DFT results

compound	space group	case	theory	remark	quadrupole coupling eQVzz/h of ⁹¹Zr [MHz]	net spin on the atom (in its Voronoi cell) [electrons]
monoclinic zirconia	P2₁/c, #14	Al_Zr-Ga_Zr, charge -1, spin 1/2, about C1 symmetry, nucleus: Zr with 7 O at 2.05 to 2.35 Å, 4.89 Å from the atom with the most spin	PBEsol on HSE06 geometries	this charge is never the stable one	-39.1	0.001